amorphous InGaZnO4 (cooled at 3 K/ps), Zn atom (neighbours O at 1.96, 2.09 and 2.18 Å; H at 1.54 Å; nearest metal Ga at 3.07 Å; 1.54 Å from the defect) at interstitial H (charge -1; as H on metal; nearest metals Zn at 1.5 Å, Ga at 2.5 Å, Ga at 2.7 Å, In at 2.9 Å and Ga at 3.0 Å) by HSE06 on r2SCAN geometries (remark: such values missed their lab check; a learned potential made the glass; usually not the lowest form at this charge; includes a lasting rearrangement of the glass) → ⁶⁷Zn quadrupolar coupling constant C_Q -37.5 MHz, quadrupolar asymmetry parameter η_Q 0.65